DFT results

A neutral In-on-Sb antisite defect (next to 1 Al and 3 In) in InAl₂Sb₃ (P3m1) (calculated in a cell of 24 atoms) was studied in PBEsol, where its mean outward shift of the defect site's first shell of neighbours equals -0.011 Å and its largest shift of a host atom equals 0.165 Å.

The (100) surface of AuBiTe₄ (P2/m) (17.6 Å thick layer) was studied in PBE (remark: doubtful: it includes the strain energy of another functional's geometry), where its surface energy equals 0.2 J/m2.

Within LDA, Zn substituting for Al (next to 8 Al, 1 Co and 4 Ti) in Ti₂CoAl₃ (P4mm) (Zn doping level: 16.7%) is found to have a density of states within about 0.4 eV of the Fermi level of 0.754 states/eV per atom, a net spin moment of the cell of 0.013 μB and a largest spin moment on one atom of 0.008 μB.

Within r2SCAN, the (11-20) surface of CaCuP (P63/mmc) (6.0 Å film) is found to have a surface energy of 1.3 J/m2.

The (010) surface of Y₂Sc₃N₅ (Immm) (7.0 Å thick layer) was studied in PBEsol, where its electron affinity equals 3.2 eV.

Li₃TlTeSe₂ (P4/mmm) was studied in PBEsol (remark: doubtful: the cell and its end members may not have kept one structure), where its energy of mixing from Li3TlTe3 and Li3TlSe3 in the Pm-3m structure equals 20.45 meV/atom.

Within HSE06@PBE, InGaO₃ (R3c) is found to have a theoretical band gap of 3.4 eV. Experimentally, InGaO3 (β-Ga2O3 type, C2/m) has a band gap of 3.3 eV (approximate).

Within optB88-vdW, ZrHf₃O₈ (C2/m) is found to have a volume of 13 Å³/atom.

Within PBE+D3(BJ), Sb substituting for Se (site 1 of 3) in Pt₂SSe₃ (P3m1) (1 in every 12 substituted) is found to have a lattice constant a of 3.740 Å, a lattice constant c of 9.560 Å, a mean distance from the doped site to its 3 nearest neighbours of 2.640 Å and a change in volume per atom of 0.975 %.

The (010) surface of lithium indium diselenide (Pna2₁) (4.3 Å thick layer) was studied in PBE+D3, where its electron affinity equals 3.9 eV.

Within PBEsol, the (101) surface of dizirconium silicide (I4/mcm) (6.2 Å thick layer) is found to have a work function of 3.3 eV.

Within PBEsol, the (100) surface of Ta₂AsP (Imm2) (10.1 Å thick layer) is found to have a theoretical band gap of 0.0 eV.